pristine Mo(110), reaction C4H10O3P* → C4H9* + HO3P* at a full inhibitor layer of butylphosphonic acid (bound by BuPO3H2 → PC4H10O3* + ½ H2; 5.9 per nm²), 1.54 nm² supercell | transition-state theory on r2SCAN+rVV10 (remark: this method missed its lab check on layers' densities and losses; a lower path may exist; a structure isn't fully relaxed; faster ways of decomposing weren't searched; other bonds change too; the product can fall back, so it assumes a further step that takes 1 s; the products may lie far above their lowest places; with estimated vibrations) | log10 of the net rate per site in s⁻¹, ignoring competing reactions (150 °C) -64.7 | log10 of the net rate per site in s⁻¹, ignoring competing reactions (250 °C) -52.3 | log10 of the net rate per site in s⁻¹, ignoring competing reactions (350 °C) -43.9 | log10 of the net rate per site in s⁻¹, ignoring competing reactions (450 °C) -37.9
wurtzite-type AlN with yttrium substituted on 8.33% of the cation sites, no applied stress, one SQS realization with cell contents Al44Y4N48 | r2SCAN+rVV10 | effective coordination number of Al 4.0 | mean bond length of Al 1.899 Å | effective coordination number of Y 4.1 | mean bond length of Y 2.191 Å | effective coordination number of N 3.8 | mean bond length of N 1.906 Å
an adlayer of CHC on Si-terminated tetragonal MoSi2(112), 1.24 nm² cell | rev-vdW-DF2 (remark: not checked against measurements; the surface itself rearranges; at best metastable in rev-vdW-DF2; a forced packing, past saturation; may be far too high, as forms that rebuild the surface were set aside) | mean formation energy per adsorbate (14.5 per nm², against CH4(g) and H2(g)) 4.16 eV
gaseous H2O2, name: hydrogen peroxide | binary-encounter-Bethe (BEB) theory on Hartree-Fock orbitals with an ωB97M-V threshold (remark: not checked against measurements) | electron energy at the peak of the ionization cross section 100 eV
sapphire (Al2O3), C on the O site (C_O), charge +1, spin 1/2, about C1 symmetry, nucleus: O with 4 Al at 1.84 to 2.17 Å, 2.51 Å from the atom with the most spin | DD-PBE0 on HSE06 geometries (remark: this charge is never the stable one) | isotropic ¹⁷O hyperfine coupling a -31.3 MHz | axial ¹⁷O hyperfine coupling b (A∥ = a + 2b) -9.49 MHz | quadrupole coupling eQVzz/h of ¹⁷O 2.15 MHz | net spin on the atom (in its Voronoi cell) 0.058 electrons
I2 Mo1 in Cmce | optB88-vdW//rev-vdW-DF2 (remark: not checked against measurements) | harmonic free energy of formation at 200 °C (from solid Mo and I2 gas at 1 bar) -0.391 eV/atom | harmonic free energy of formation at 300 °C (from solid Mo and I2 gas at 1 bar) -0.337 eV/atom | harmonic free energy of formation at 400 °C (from solid Mo and I2 gas at 1 bar) -0.283 eV/atom
H-saturated Ge(100)-2×1 (two H per dimer, one on each Ge), band of the bend of GeH bonded to three Ge (8 modes per cell) at the reacting site before the step Ge-H* + Hf(NMe2)4 → Ge-Hf(NMe2)3* + HNMe2, cell area 1.3 nm² | PBEsol (remark: not checked against measurements; rough, from few k-points) | infrared intensity (per cell, summed over both in-plane directions) 4400 km/mol
missing O atom near the interface of amorphous SiO2 with amorphous InGaZnO4, 2.2 Å into the amorphous InGaZnO4 from interface 2, total charge 0, reaction: the O vacancy + H2 → 2 H on its cations | HISS (remark: one path at one site in one model; the products have a lower arrangement; not checked against measurements) | reverse barrier 1.43 eV | reaction energy (final less initial state) -0.51 eV
vacancy-compensated Y-doped Pca2₁ ZrO2, Y on 6.25% of cation sites and vacancies on 1.56% of O sites, biaxially strained (+1%) (111) film, one Zr30Y2O63 special quasi-random supercell, monodomain state, direction 1 the long axis and direction 3 the polar axis, with P measured from fluorite | r2SCAN (remark: not checked against measurements) | elastic constant C44 76 GPa | elastic constant C55 61 GPa | elastic constant C66 97 GPa
Ga2O3 with an amorphous structure, Ga atom (neighbours O at 1.85, 1.87, 1.93 and 1.95 Å; H at 1.77 Å; nearest metal Ga at 3.02 Å; 1.77 Å from the defect) at interstitial H (charge 0; as H on metal; nearest metals Ga at 1.8 Å, Ga at 1.9 Å, Ga at 2.4 Å, Ga at 2.9 Å and Ga at 3.0 Å) | LAK on r2SCAN geometries (remark: a learned potential made the glass; the structure isn't a minimum in HSE06; the isotropic part lacks core polarization; this form is never the stable one in HSE06) | isotropic ⁶⁹Ga hyperfine coupling 122 MHz | principal ⁶⁹Ga hyperfine value (smallest in size) 90.0 MHz | principal ⁶⁹Ga hyperfine value (middle in size) 94.0 MHz | principal ⁶⁹Ga hyperfine value (largest in size) 183 MHz
Al-for-Sc substitution at the CSL interface of Al3Sc(111) and Ti-terminated TiN(111), Γ = 1/0.87 nm⁻² (antisite atoms), 1:4 surface-cell registry, azimuthal rotation 0°, TiN strained -3.4% and -3.4% | RPBE (remark: the same calculation in r2SCAN missed its lab check; an idealized interface, with no sites tried inside the TiN; the conductor would break within itself first) | Rice-Wang change in the work of separation per antisite atom (negative if embrittling) (antisite atom on the TiN fracture surface) 1.43 eV
gaseous pentaethoxoniobium (Nb(OEt)5), Nb atom (bonded to 5 O), one molecule in free space | r2SCAN+rVV10 | shortest bond length Nb-O 1.90 Å | longest bond length Nb-O 1.93 Å
Cl/RuAl(100) adlayer system with atomic Cl on the Al termination, surface cell area 1.07 nm² | optB88-vdW//rev-vdW-DF2 (remark: not checked against measurements) | mean formation energy per adsorbate (11.2 per nm², against Cl2(g)) -2.03 eV
vacuum-separated HfO2 (001) slab containing 8 cation planes and constructed from the non-centrosymmetric orthorhombic structure (space group Pca2_1), [001] polar axis, adsorbate-free, equilibrium in-plane lattice, areas and face polarity taken before relaxation | r2SCAN on r2SCAN+rVV10 geometries (remark: not checked against measurements; the film left that phase as it relaxed, and what it became depends on the search) | excess energy per surface area (mean of both faces, relative to the crystal) 1.342 J/m² | energy relative to the bulk monoclinic (P21/c) phase 336.0 meV per cation | vacuum level at the polarization's positive face minus that at its negative face 0.00 eV
1T-HfS2 in P-3m1, Ge on S's site | r2SCAN+rVV10 with HSE06 band edges (remark: a charge may not be stable) | transition level above valence band (0/-1) 1.36 eV | transition level below conduction band (0/-1) 0.49 eV | transition level above valence band (-1/-2) 1.56 eV | transition level below conduction band (-1/-2) 0.29 eV
a single Al adatom at an A step (with a square microfacet), with Ge in every second site of its edge, of Al(111) | r2SCAN+rVV10 (remark: the adatom is metastable, as it's lower once it enters or rearranges the surface; the added element's arrangement is assumed) | distance to the nearest Al atom (at the step's foot) 2.67 Å | magnitude of its Hirshfeld spin moment (at the step's foot) 0.00 μB